Calculated properties

formula; system; theory; remark; result
aqueous oxidation of the Si-H bond of Si-H at a corner of a ten-atom cage cut from silicon and capped with H, as on a (111) face (a cluster model of silicon) by H2O2 with NH3; 3 further explicit waters, etchant at 1 mol/L, its parts already together, multistep oxidation; PBE0-D3(BJ)/SMD//B3LYP-D4; this method missed its lab check; "ΔG_RC relative to isolated reactants (T = 25 °C) 22.7 kJ mol⁻¹; G(TS1) − G(separated reactants) for Si–O formation at 25 °C 64.1 kJ mol⁻¹; Gibbs free energy change for forming the intermediate adduct from the separated reactants at 25 °C 58.5 kJ mol⁻¹; free energy of the second transition state (H–O bond forming, Si–H and O–O bonds breaking, hydrogen transfer) with respect to the isolated reactants at 25 °C 100.1 kJ mol⁻¹; G_rel of the product complex (25 °C, reference: infinitely separated reactants) -379.8 kJ mol⁻¹"
Si–Si bond rupture in aqueous medium with F⁻ as the etching species (silicon represented by the cluster Si(OH)3–SiH2F); 3 further explicit waters, etchant at 1 mol/L, associative path; ωB97M-V/SMD//B3LYP-D4; this method missed its lab check; "ΔG_RC relative to isolated reactants (T = 25 °C) 13.3 kJ mol⁻¹; G(TS1) − G(separated reactants) for Si–F formation at 25 °C 25.3 kJ mol⁻¹; Gibbs free energy change for forming the intermediate adduct from the separated reactants at 25 °C 16.6 kJ mol⁻¹; TS2 free energy referenced to the infinitely separated reactants (Si–Si bond rupture and H transfer, 25 °C) 43.9 kJ mol⁻¹; G_rel of the product complex (25 °C, reference: infinitely separated reactants) -99.1 kJ mol⁻¹"
aqueous-phase attack of the HF2⁻ ion that cleaves the Si–N bond of Si(OH)3-NHSi(NH2)3 (a cluster representing silicon nitride); 3 further explicit waters, etchant at 1 mol/L, associative path; LC-ωPBE-D3(BJ)/SMD//B3LYP-D4; this method missed its lab check; "ΔG_RC relative to isolated reactants (T = 25 °C) -5.5 kJ mol⁻¹; G(TS1) − G(separated reactants) for Si–F formation at 25 °C 56.5 kJ mol⁻¹; Gibbs free energy change for forming the intermediate adduct from the separated reactants at 25 °C -2.4 kJ mol⁻¹; G_rel of the product complex (25 °C, reference: infinitely separated reactants) -23.9 kJ mol⁻¹"
Ge-Ge bond scission of the Ge model cluster GeH2(OH)-GeH3 by HF in the presence of H3O⁺ in water; 3 further explicit waters, etchant at 1 mol/L, its parts already together, direct path with no adduct; PBE0-D3(BJ)/SMD//B3LYP-D4; this method missed its lab check; "ΔG_RC relative to isolated reactants (T = 25 °C) 14.9 kJ mol⁻¹; Gibbs energy at 25 °C of the activated complex (forming Ge···F, breaking Ge···Ge, transfer of 3 H) minus that of the isolated reactants 155.5 kJ mol⁻¹; G_rel of the product complex (25 °C, reference: infinitely separated reactants) 11.2 kJ mol⁻¹"
aqueous-phase attack of the OH⁻ ion that cleaves the Si–N bond of SiF3-N(SiH3)2 (a cluster representing silicon nitride); 2 further explicit waters, etchant at 1 mol/L, associative path; DLPNO-CCSD(T)/CBS//B3LYP-D4 plus ωB97M-V/SMD solvation; this method missed its lab check; "ΔG_RC relative to isolated reactants (T = 25 °C) 37.5 kJ mol⁻¹; Gibbs free energy change for forming the intermediate adduct from the separated reactants at 25 °C -85.2 kJ mol⁻¹; G(TS2) − ΣG(isolated reactants) for Si–N bond breaking with 2 H transfers at 25 °C -2.0 kJ mol⁻¹; G_rel of the product complex (25 °C, reference: infinitely separated reactants) -104.3 kJ mol⁻¹"
F⁻-induced Si–Ge bond scission in the SiGe model cluster Si(GeH3)(SiH3)(OH)-GeH3 in water; 3 further explicit waters, etchant at 1 mol/L, associative path; LC-ωPBE-D3(BJ)/SMD//B3LYP-D4; this method missed its lab check; "ΔG_RC relative to isolated reactants (T = 25 °C) 23.6 kJ mol⁻¹; Gibbs free energy at 25 °C of adduct intermediate Int1 referenced to the infinitely separated reactants 44.3 kJ mol⁻¹; G(INT2) − G(separated reactants) at 25 °C (bond broken, new group on the center) 60.7 kJ mol⁻¹; Gibbs energy ΔG of transition state 3 (hydrogen transfer step) with respect to infinitely separated reactants at 25 °C 61.9 kJ mol⁻¹; G_rel of the product complex (25 °C, reference: infinitely separated reactants) -26.1 kJ mol⁻¹"
acidic hydrolysis of the Si-Si bond of SiH2F-SiH3 (Si cluster model) by H3O⁺(aq); 3 further explicit waters, etchant at 1 mol/L, associative path; r2SCAN-D4/SMD//B3LYP-D4; "this method missed its lab check; probably too high, as the hydronium must stay beside the bond"; "ΔG_RC relative to isolated reactants (T = 25 °C) 35.3 kJ mol⁻¹; Gibbs free energy change for forming the intermediate adduct from the separated reactants at 25 °C 50.8 kJ mol⁻¹; ΔG(TS2) vs. separated reactants (Si–Si cleavage, 2 H transfers, 25 °C) 144.2 kJ mol⁻¹; G_rel of the product complex (25 °C, reference: infinitely separated reactants) -60.0 kJ mol⁻¹"
the aqueous cleavage of the Sn-O bond of Sn(OH)3-OZn(OH)(H2O)2 (a cluster model of an oxide of In, Ga, Zn or Sn, such as IGZO or ITO) by HF2⁻; 3 further explicit waters, etchant at 1 mol/L, a path on which the metal first binds the new group; ωB97M-V/SMD//B3LYP-D4; "this method missed its lab check; includes the metal's uptake of water; the metal may hold too few waters; forms with a further bridge, which can be much lower, were left out"; "ΔG_RC relative to isolated reactants (T = 25 °C) -101.1 kJ mol⁻¹; G(TS1) − G(separated reactants) for Sn–F formation at 25 °C -70.6 kJ mol⁻¹"
the aqueous cleavage of the Si-Si bond of Si(SiH3)(OH)2-SiH3 (a cluster model of silicon) by water; no further explicit waters, etchant at 1 mol/L, direct path with no adduct; ωB97M-V/C-PCM//B3LYP-D4; this method missed its lab check; "ΔG_RC relative to isolated reactants (T = 25 °C) 4.7 kJ mol⁻¹; Gibbs free energy of the TS relative to separated reactants, Si-O formation with Si-Si cleavage and H transfer, at 25 °C 138.8 kJ mol⁻¹; G_rel of the product complex (25 °C, reference: infinitely separated reactants) -103.1 kJ mol⁻¹"
HF-induced Si–C bond scission in Si(OH)3–CH3 (low-k OSG cluster model) in water; 2 further explicit waters, etchant at 1 mol/L, associative path; PBE0-D3(BJ)/SMD//B3LYP-D4; this method missed its lab check; "ΔG_RC relative to isolated reactants (T = 25 °C) 18.9 kJ mol⁻¹; ΔG_TS1 vs. isolated reactants (Si–F bond making plus 2 H transfers, T = 25 °C) 75.5 kJ mol⁻¹; Gibbs free energy change for forming the intermediate adduct from the separated reactants at 25 °C 68.5 kJ mol⁻¹; G(TS2) − ΣG(isolated reactants) for Si–C bond breaking with H transfer at 25 °C 165.8 kJ mol⁻¹; G_rel of the product complex (25 °C, reference: infinitely separated reactants) -86.9 kJ mol⁻¹"
HF-induced splitting of Si(OH)2F-OSiH3 (SiO2 model cluster) at its Si–O bond under aqueous conditions; 4 further explicit waters, etchant at 1 mol/L, associative path; PBE0-D3(BJ)/SMD//B3LYP-D4; this method missed its lab check; "ΔG_RC relative to isolated reactants (T = 25 °C) 18.9 kJ mol⁻¹; G(TS1) − G(separated reactants) for Si–F formation at 25 °C 41.3 kJ mol⁻¹; Gibbs free energy at 25 °C of adduct intermediate Int1 referenced to the infinitely separated reactants 17.2 kJ mol⁻¹; relative free energy of the second transition structure (H transfer) at 25 °C, with the sum of the isolated reactants set to zero 40.9 kJ mol⁻¹; relative free energy at 25 °C of the adduct formed as the second intermediate, with the sum of the isolated reactants set to zero 40.6 kJ mol⁻¹; G_rel of the product complex (25 °C, reference: infinitely separated reactants) 12.6 kJ mol⁻¹"
aqueous Si-Si bond cleavage of SiHF-Si by water with H3PO4 assisting, ten-atom silicon cage capped with H, edge site, as on the (100) face (cluster model); 3 further explicit waters, etchant at 1 mol/L, associative path; r2SCAN-D4/SMD//B3LYP-D4; this method missed its lab check; "ΔG_RC relative to isolated reactants (T = 25 °C) 32.7 kJ mol⁻¹; ΔG‡(TS1) vs. separated reactants (Si–O formation + H transfer, 25 °C) 75.6 kJ mol⁻¹; Gibbs free energy at 25 °C of adduct intermediate Int1 referenced to the infinitely separated reactants 53.7 kJ mol⁻¹; ΔG_TS2 (Si-Si breaking, T = 25 °C, relative to the free reactants) 81.2 kJ mol⁻¹; G(INT2) − G(separated reactants) at 25 °C (bond broken, new group on the center) 70.3 kJ mol⁻¹; free energy of the third transition state (3 hydrogen transfers) relative to the isolated reactants at 25 °C 72.4 kJ mol⁻¹"
water attack facilitated by H2SO4(aq) on the SiN_x model cluster Si(NHSiH3)2(OH)-NHSiH3 with rupture of the Si–N bond; 3 further explicit waters, etchant at 1 mol/L, its parts already together, associative path; ωB97M-V/SMD//B3LYP-D4; this method missed its lab check; ΔG_RC relative to isolated reactants (T = 25 °C) 10.2 kJ mol⁻¹
Si-H bond cleavage in Si(SiH3)(SnH3)(OH)-H (SiGeSn cluster model) by aqueous HF2⁻; 3 further explicit waters, etchant at 1 mol/L, associative path; ωB97M-V/SMD//B3LYP-D4; this method missed its lab check; "ΔG_RC relative to isolated reactants (T = 25 °C) 17.5 kJ mol⁻¹; G(TS1) − G(separated reactants) for Si–F formation at 25 °C 55.7 kJ mol⁻¹; Gibbs free energy change for forming the intermediate adduct from the separated reactants at 25 °C 17.5 kJ mol⁻¹; ΔG(TS2, Si–H cleavage + H transfer) vs. separated reactants at 25 °C 54.0 kJ mol⁻¹; G_rel of the product complex (25 °C, reference: infinitely separated reactants) -63.8 kJ mol⁻¹"
the aqueous cleavage of the Si-H bond of Si(SiH3)2F-H (a cluster model of silicon) by acid hydrolysis with H3O⁺; 3 further explicit waters, etchant at 1 mol/L, associative path; ωB97M-V/C-PCM//B3LYP-D4; "this method missed its lab check; probably too high, as the hydronium must stay beside the bond"; "ΔG_RC relative to isolated reactants (T = 25 °C) 44.4 kJ mol⁻¹; Gibbs free energy change for forming the intermediate adduct from the separated reactants at 25 °C 71.2 kJ mol⁻¹; G_rel of TS2 (Si-H scission, 2 H transfers, T = 25 °C, isolated reactants as zero) 117.4 kJ mol⁻¹; G_rel of the product complex (25 °C, reference: infinitely separated reactants) -32.5 kJ mol⁻¹"
aqueous cleavage of the Si-O bond of Si(OH)3-OSO2OH (a cluster model of SiO2 in sulfuric acid) by OH⁻ with N(CH3)4⁺; 3 further explicit waters, etchant at 1 mol/L, its parts already together, associative path; ωB97M-V/C-PCM//B3LYP-D4; this method missed its lab check; "ΔG_RC relative to isolated reactants (T = 25 °C) -151.7 kJ mol⁻¹; G(TS1) − G(separated reactants) for Si–O formation at 25 °C -114.0 kJ mol⁻¹; Gibbs free energy change for forming the intermediate adduct from the separated reactants at 25 °C -111.8 kJ mol⁻¹; G_rel of the product complex (25 °C, reference: infinitely separated reactants) -158.7 kJ mol⁻¹"
aqueous cleavage of the Si-C bond of SiH-CH2 at a corner of the cage Si4(CH2)6, whose other corners bear H (a cluster model of SiC) by water; 3 further explicit waters, in pure water, associative path; PBE0-D3(BJ)/SMD//B3LYP-D4; this method missed its lab check; "ΔG_RC relative to isolated reactants (T = 25 °C) 20.3 kJ mol⁻¹; Gibbs free energy change for forming the intermediate adduct from the separated reactants at 25 °C 179.4 kJ mol⁻¹; G(TS2) − ΣG(isolated reactants) for Si–C bond breaking with H transfer at 25 °C 215.8 kJ mol⁻¹; G_rel of the product complex (25 °C, reference: infinitely separated reactants) -40.0 kJ mol⁻¹"
H3PO4-induced splitting of GaCl2(H2O)-NHGa(OH)2(H2O) (GaN model cluster) at its Ga–N bond under aqueous conditions; 3 further explicit waters, etchant at 1 mol/L, a path on which the metal first binds the new group; ωB97M-V/C-PCM//B3LYP-D4; "this method missed its lab check; includes the metal's uptake of water; the metal may hold too few waters; forms with a further bridge, which can be much lower, were left out"; "ΔG_RC relative to isolated reactants (T = 25 °C) 0.1 kJ mol⁻¹; G(TS1) − G(separated reactants) for Ga–O formation at 25 °C 9.1 kJ mol⁻¹; Gibbs free energy of the intermediate (bond intact, new non-water ligand on the metal) relative to the separated reactants at 25 °C -14.8 kJ mol⁻¹; Gibbs energy of the Ga–N cleavage transition state (TS2) at 25 °C measured from the reactants at infinite separation 34.8 kJ mol⁻¹; G_rel of the product complex (25 °C, reference: infinitely separated reactants) -50.7 kJ mol⁻¹"
aqueous-phase hydrolysis of the In-P linkage by water in the In(OH)2(H2O)-PH2 cluster representing InP; 6 further explicit waters, in pure water, hydrolysis; LC-ωPBE-D3(BJ)/SMD//B3LYP-D4; "this method missed its lab check; includes the metal's uptake of water; the metal may hold too few waters"; "ΔG_RC relative to isolated reactants (T = 25 °C) -17.8 kJ mol⁻¹; G(TS1) − G(separated reactants) for H transfer at 25 °C 55.3 kJ mol⁻¹; Gibbs energy of the reaction intermediate referenced to the infinitely separated reactants (bond still intact, nothing newly coordinated to the metal except water, 25 °C) 1.7 kJ mol⁻¹; G_rel of the product complex (25 °C, reference: infinitely separated reactants) 4.1 kJ mol⁻¹"
Si-N bond breaking in silicon nitride (modeled by the cluster Si(NH2)(OH)2-N(SiH3)2) by an aqueous F⁻/NH4⁺ etchant; 3 further explicit waters, etchant at 1 mol/L, its parts already together, associative path; PBE0-D3(BJ)/SMD//B3LYP-D4; this method missed its lab check; "ΔG_RC relative to isolated reactants (T = 25 °C) 12.3 kJ mol⁻¹; ΔG‡(TS1) vs. separated reactants (Si–F formation + H transfer, 25 °C) 47.3 kJ mol⁻¹; Gibbs free energy at 25 °C of adduct intermediate Int1 referenced to the infinitely separated reactants 3.1 kJ mol⁻¹; G(TS2) − G(separated reactants) for the Si–O bond-forming and H-transfer step at 25 °C 47.4 kJ mol⁻¹; relative free energy at 25 °C of the adduct formed as the second intermediate, with the sum of the isolated reactants set to zero 21.1 kJ mol⁻¹; Gibbs energy ΔG of transition state 3 (hydrogen transfer step) with respect to infinitely separated reactants at 25 °C 37.0 kJ mol⁻¹"
reaction SiH(SiH3)2-SiH3 + HF2⁻ (Si-Si cleavage, aqueous, Si cluster model); no further explicit waters, etchant at 1 mol/L, direct path with no adduct; r2SCAN-D4/SMD//B3LYP-D4; "this method missed its lab check; with so few waters the separated reactants lie too high, so the etchant seems too reactive"; "ΔG_RC relative to isolated reactants (T = 25 °C) 24.3 kJ mol⁻¹; ΔG(TS1) vs. separated reactants (Si-F forms, Si-Si breaks, 25 °C) 87.1 kJ mol⁻¹; ΔG(separated reactants → intermediate) at 25 °C, with the bond cleaved and a new substituent on the central atom 81.3 kJ mol⁻¹; relative free energy of the second transition structure (H transfer) at 25 °C, with the sum of the isolated reactants set to zero 80.3 kJ mol⁻¹; G_rel of the product complex (25 °C, reference: infinitely separated reactants) -49.8 kJ mol⁻¹"
aqueous cleavage of the Si-O bond of Si(OH)3-OB(OH)2 (a cluster model of borosilicate glass) by F⁻ with NH4⁺; 3 further explicit waters, etchant at 1 mol/L, its parts already together, associative path; LC-ωPBE-D3(BJ)/SMD//B3LYP-D4; this method missed its lab check; "ΔG_RC relative to isolated reactants (T = 25 °C) 9.2 kJ mol⁻¹; G(TS1) − G(separated reactants) for Si–F formation at 25 °C 46.5 kJ mol⁻¹; Gibbs free energy change for forming the intermediate adduct from the separated reactants at 25 °C 16.7 kJ mol⁻¹; Gibbs energy of the Si–O cleavage transition state (TS2) at 25 °C measured from the reactants at infinite separation 57.6 kJ mol⁻¹; G_rel of the product complex (25 °C, reference: infinitely separated reactants) 28.5 kJ mol⁻¹"
aqueous-phase Si–O bond scission in the SiO2 model cluster Si(OSiH3)3-OH by H2O with the assistance of H2PO4⁻; 3 further explicit waters, etchant at 1 mol/L, associative path; LC-ωPBE-D3(BJ)/SMD//B3LYP-D4; this method missed its lab check; "ΔG_RC relative to isolated reactants (T = 25 °C) 14.6 kJ mol⁻¹; G(TS1) − G(separated reactants) for Si–O formation at 25 °C 56.6 kJ mol⁻¹; Gibbs free energy at 25 °C of adduct intermediate Int1 referenced to the infinitely separated reactants 50.7 kJ mol⁻¹; relative free energy of the second transition structure (H transfer) at 25 °C, with the sum of the isolated reactants set to zero 53.1 kJ mol⁻¹; relative free energy at 25 °C of the adduct formed as the second intermediate, with the sum of the isolated reactants set to zero 52.6 kJ mol⁻¹; Gibbs energy of the third reaction intermediate (adduct) minus the summed Gibbs energies of the individual reactants at 25 °C 51.7 kJ mol⁻¹"
H3O⁺-assisted cleavage of the Si–O bond by HF in water for the Si(OH)3-OSi(OH)2F cluster model of SiO2; 3 further explicit waters, etchant at 1 mol/L, its parts already together, associative path; LC-ωPBE-D3(BJ)/SMD//B3LYP-D4; this method missed its lab check; "ΔG_RC relative to isolated reactants (T = 25 °C) 31.4 kJ mol⁻¹; ΔG_TS1 vs. isolated reactants (Si–F bond making plus 2 H transfers, T = 25 °C) 65.4 kJ mol⁻¹; Gibbs free energy at 25 °C of adduct intermediate Int1 referenced to the infinitely separated reactants 32.9 kJ mol⁻¹; relative free energy at 25 °C of the adduct formed as the second intermediate, with the sum of the isolated reactants set to zero 50.8 kJ mol⁻¹; G_rel of the product complex (25 °C, reference: infinitely separated reactants) 26.2 kJ mol⁻¹"
water-induced Si–Si bond scission in the SiH(SiH3)2-SiH3 cluster model of silicon in aqueous solution; 6 further explicit waters, in pure water, associative path; PBE0-D3(BJ)/SMD//B3LYP-D4; this method missed its lab check; "ΔG_RC relative to isolated reactants (T = 25 °C) 19.1 kJ mol⁻¹; Gibbs free energy change for forming the intermediate adduct from the separated reactants at 25 °C 99.0 kJ mol⁻¹; TS2 free energy referenced to the infinitely separated reactants (Si–Si bond rupture and H transfer, 25 °C) 131.9 kJ mol⁻¹; G_rel of the product complex (25 °C, reference: infinitely separated reactants) -13.3 kJ mol⁻¹"
aqueous Zr-O scission with HF2⁻ as the etching species (Zr(OH)3-OZr(OH)3 cluster for ZrO2); 4 further explicit waters, etchant at 1 mol/L, a path on which the metal first binds the new group; ωB97M-V/SMD//B3LYP-D4; "this method missed its lab check; includes the metal's uptake of water; the metal may hold too few waters; forms with a further bridge, which can be much lower, were left out"; "ΔG_RC relative to isolated reactants (T = 25 °C) -91.6 kJ mol⁻¹; G(TS1) − G(separated reactants) for Zr–F formation at 25 °C -66.9 kJ mol⁻¹; G(first intermediate) − G(separated reactants) at 25 °C (intermediate with the bond intact and a new non-water group on the metal) -126.8 kJ mol⁻¹; ΔG of TS2 relative to the separated reactants (Zr–F formation and Zr–O cleavage, 25 °C) -98.8 kJ mol⁻¹; Gibbs free energy of the second intermediate (bond intact, new non-water ligand on the metal) relative to the separated reactants at 25 °C -159.1 kJ mol⁻¹; Gibbs energy of the third transition state relative to the separated reactants (Zr-O forms and Zr-O breaks, 25 °C) -101.5 kJ/mol"
H3PO4-induced splitting of Sn(OH)3-OSn(OH)3 (SnO2 model cluster) at its Sn–O bond under aqueous conditions; 1 further explicit water, etchant at 1 mol/L, a path on which the metal first binds the new group; ωB97M-V/C-PCM//B3LYP-D4; "this method missed its lab check; includes the metal's uptake of water; the metal may hold too few waters; forms with a further bridge, which can be much lower, were left out"; "ΔG_RC relative to isolated reactants (T = 25 °C) -13.8 kJ mol⁻¹; G(first intermediate) − G(separated reactants) at 25 °C (intermediate with the bond intact and a new non-water group on the metal) -85.1 kJ mol⁻¹; relative free energy of the second transition structure (H transfer) at 25 °C, with the sum of the isolated reactants set to zero -47.9 kJ mol⁻¹; Gibbs free energy of the second intermediate (bond intact, new non-water ligand on the metal) relative to the separated reactants at 25 °C -64.7 kJ mol⁻¹; G_rel of the product complex (25 °C, reference: infinitely separated reactants) -14.1 kJ mol⁻¹"
aqueous cleavage of the Ge-Si bond of Ge(OH)2-Si on an edge of a ten-atom cage cut from silicon and capped with H, as on a (100) face, with Si elsewhere (a cluster model of SiGe) by F⁻; 3 further explicit waters, etchant at 1 mol/L, associative path; r2SCAN-D4/SMD//B3LYP-D4; this method missed its lab check; "ΔG_RC relative to isolated reactants (T = 25 °C) 13.7 kJ mol⁻¹; G(TS1) − G(separated reactants) for Ge–F formation at 25 °C 44.7 kJ mol⁻¹; Gibbs free energy at 25 °C of adduct intermediate Int1 referenced to the infinitely separated reactants 31.6 kJ mol⁻¹; G(INT2) − G(separated reactants) at 25 °C (bond broken, new group on the center) 90.1 kJ mol⁻¹; Gibbs energy ΔG of transition state 3 (hydrogen transfer step) with respect to infinitely separated reactants at 25 °C 96.7 kJ mol⁻¹; G_rel of the product complex (25 °C, reference: infinitely separated reactants) 39.6 kJ mol⁻¹"
aqueous cleavage of the Si-O bond of Si(C(CH3)3)(OH)2-OSiH3 (a cluster model of a low-k film or a silane's monolayer) by HF with H3O⁺; 3 further explicit waters, etchant at 1 mol/L, its parts already together, associative path; r2SCAN-D4/SMD//B3LYP-D4; this method missed its lab check; "ΔG_RC relative to isolated reactants (T = 25 °C) 20.8 kJ mol⁻¹; ΔG_TS1 vs. isolated reactants (Si–F bond making plus 3 H transfers, T = 25 °C) 74.4 kJ mol⁻¹; Gibbs free energy at 25 °C of adduct intermediate Int1 referenced to the infinitely separated reactants 39.6 kJ mol⁻¹; relative free energy of the second transition structure (H transfer) at 25 °C, with the sum of the isolated reactants set to zero 67.0 kJ mol⁻¹; relative free energy at 25 °C of the adduct formed as the second intermediate, with the sum of the isolated reactants set to zero 62.6 kJ mol⁻¹; Gibbs energy of the third reaction intermediate (adduct) minus the summed Gibbs energies of the individual reactants at 25 °C 55.9 kJ mol⁻¹"
Si-N bond breaking in silicon nitride (modeled by the cluster Si(OH)3-NHSi(OH)3) by an aqueous F⁻/NH4⁺ etchant; 3 further explicit waters, etchant at 1 mol/L, its parts already together, associative path; PBE0-D3(BJ)/SMD//B3LYP-D4; this method missed its lab check; "ΔG_RC relative to isolated reactants (T = 25 °C) -4.0 kJ mol⁻¹; G(TS1) − G(separated reactants) for Si–F formation at 25 °C 35.1 kJ mol⁻¹; Gibbs free energy at 25 °C of adduct intermediate Int1 referenced to the infinitely separated reactants 18.9 kJ mol⁻¹; relative free energy of the second transition structure (H transfer) at 25 °C, with the sum of the isolated reactants set to zero 29.9 kJ mol⁻¹; relative free energy at 25 °C of the adduct formed as the second intermediate, with the sum of the isolated reactants set to zero -0.4 kJ mol⁻¹; Gibbs free energy change from the isolated reactants to transition state 3 (silicon–nitrogen bond scission) at 25 °C 18.9 kJ mol⁻¹"
HF2⁻ attack on Si(OH)3-OH in aqueous solution with Si–O bond cleavage; 4 further explicit waters, etchant at 1 mol/L, associative path; DLPNO-CCSD(T)/CBS//B3LYP-D4 plus ωB97M-V/SMD solvation; this method missed its lab check; "ΔG_RC relative to isolated reactants (T = 25 °C) 8.5 kJ mol⁻¹; ΔG‡(TS1) vs. separated reactants (Si–F formation + H transfer, 25 °C) 56.1 kJ mol⁻¹; Gibbs free energy at 25 °C of adduct intermediate Int1 referenced to the infinitely separated reactants 31.7 kJ mol⁻¹; relative free energy at 25 °C of the adduct formed as the second intermediate, with the sum of the isolated reactants set to zero 19.8 kJ mol⁻¹; Gibbs free energy change from the isolated reactants to transition state 3 (silicon–oxygen bond scission) at 25 °C 23.1 kJ mol⁻¹; G_rel of the product complex (25 °C, reference: infinitely separated reactants) -4.2 kJ mol⁻¹"
nucleophilic cleavage by F⁻ of the Si–N bond in the Si(NH2)3-NH2 cluster model of Si3N4 in aqueous media; 4 further explicit waters, etchant at 1 mol/L, associative path; LC-ωPBE-D3(BJ)/SMD//B3LYP-D4; this method missed its lab check; "ΔG_RC relative to isolated reactants (T = 25 °C) 22.0 kJ mol⁻¹; G(TS1) − G(separated reactants) for Si–F formation at 25 °C 57.7 kJ mol⁻¹; Gibbs free energy at 25 °C of adduct intermediate Int1 referenced to the infinitely separated reactants 46.2 kJ mol⁻¹; relative free energy of the second transition structure (H transfer) at 25 °C, with the sum of the isolated reactants set to zero 46.4 kJ mol⁻¹; relative free energy at 25 °C of the adduct formed as the second intermediate, with the sum of the isolated reactants set to zero 29.4 kJ mol⁻¹; Gibbs energy of the third reaction intermediate (adduct) minus the summed Gibbs energies of the individual reactants at 25 °C 30.0 kJ mol⁻¹"